Computed values

We ran rev-vdW-DF2//r2SCAN+rVV10 on hexamethyldisilazane adsorbed on bare Mo(110) slab (surface cell area 1.12 nm²) (remark: this method missed its lab check on desorption) and found that its molecular adsorption energy, E(surface + molecule) − E(surface) − E(molecule) is -0.86 eV.
We ran HSE06-D3(BJ)//r2SCAN+rVV10 on tricarbonyl(2,3-dimethylbutadiene)ruthenium adsorbed on a full inhibitor layer of butylphosphonic acid (bound by BuPO3H2 + OH* → PC4H10O3* + H2O; 3.4 per nm²) on amorphous SiO2 with 4.1 OH per nm² (1.45 nm² cell) (remark: not checked against measurements; one patch of a glass that a learned potential made; the slab has a lower form) and found that its molecular adsorption energy, E(surface + molecule) − E(surface) − E(molecule) is -0.76 eV.
We ran r2SCAN+rVV10 on tricarbonyl(trimethylenemethane)ruthenium adsorbed on bare TiN(100) (1.16 nm² cell) (remark: not checked against measurements) and found that its molecular adsorption energy, E(surface + molecule) − E(surface) − E(molecule) is -1.53 eV.
We ran r2SCAN+rVV10 on (cyclopentadienyl)tris(dimethylamido)hafnium adsorbed on a full inhibitor layer of ethanol (bound by EtOH → C2H5O* + ½ H2; 6.7 per nm²) on bare W(110) (1.48 nm² cell) (remark: not checked against measurements) and found that its molecular adsorption energy, E(surface + molecule) − E(surface) − E(molecule) is -0.77 eV.